Compound  Symmetry  Method  Theoretical E<sub>gap</sub> [eV]
Ba5Tl2I2  Cmce  HSE06 hybrid DFT  0.2
monoclinic In<sub>5</sub>As<sub>3</sub>S<sub>3</sub>  Cm, No. 8  HSE06 hybrid DFT  1.5